Simulation summary

When a Cl atom (bonded to Mo; one of 3 alike) of intact adsorbed MoCl5 on (101)-oriented α-cristobalite SiO2 with surface concentrations of 2.4 × 10¹⁴ OSi(CH3)3/cm² and 2.4 × 10¹⁴ OH/cm² (at a coverage of 0.61/nm²) is calculated with r2SCAN on r2SCAN+rVV10 geometries (remark: one of several forms of this termination), the net Bader charge of the chlorine atom in the ground state is -0.41 e and the range of initial-state Cl 2p3/2 core-level shifts among like atoms (max − min) is 0.15 eV.